Simulation summary

Within hybrid DFT (HSE06), GaNH₂ (No. 156) is found to have a calculated band gap of 2.91 eV.